Computed values

Crystal; Space group; Method; K0 [GPa]
In7N4P3; R3m; PET-MAD-S 1.6 (machine-learned potential); 95